- bare TiN(100) versus amorphous SiO2 with 4.1 OH per nm², initial uptake of tetrakis(dimethylamido)molybdenum after the inhibitor (dimethylamino)trimethylsilane (100 Pa; a layer with a one-molecule gap in each cell wherever it stays), precursor at 10 Pa: transition-state theory on optB88-vdW//r2SCAN+rVV10 (no better than guessing on published processes) (remark: r2SCAN+rVV10 missed its lab check on sticking probabilities; first steps on ideal surfaces, not a film's selectivity; one patch of a glass that a learned potential made; the slab has a lower form; this approach missed its lab check on selectivity; uptake on SiO2 is rough; uptake on TiN(100) may be too high) log₁₀(r(TiN(100))/r(SiO2)), T = 150 °C 10.3, log₁₀(r(TiN(100))/r(SiO2)), T = 250 °C 10.0